Computed values

- cubic indium oxide, complex of substitutional Mo on the In site and substitutional N on the O site, charge +1, spin 1/2, on the In site with 6 O at a mean 2.19 Å, about C1 symmetry, nucleus: In with 6 O at 2.12 to 2.27 Å, 3.4 Å from the atom with the most spin: HSE (remark: the isotropic part lacks core polarization) ¹¹⁵In isotropic hyperfine constant 196 MHz, b(¹¹⁵In) (A∥ = a + 2b) 4.27 MHz
- m-ZrO2(-111) fluorinated to 18.0 F per nm², ligand transfer F* + AlCl(CH3)2 → Cl* + AlF(CH3)2, which hands Cl to a top Zr atom (originally bonded to 5 F and 3 O; already with 2 Cl in place of as many F), 1.33 nm² cell: transition-state theory on HSE06-D3(BJ)//r2SCAN+rVV10 (remark: r2SCAN+rVV10 missed its lab check on barriers; the products lie above the transition state; the starting surface has a lower form; the surface is metastable, as it has a lower form) log10 of the reaction rate per free site (s⁻¹) from the gas at 1 Torr and 350 °C 4.0, log10(k/s⁻¹) from the adsorbed state at 150 °C 1.9, log10(k/s⁻¹) from the adsorbed state at 250 °C 3.8, log10(k/s⁻¹) from the adsorbed state at 350 °C 5.2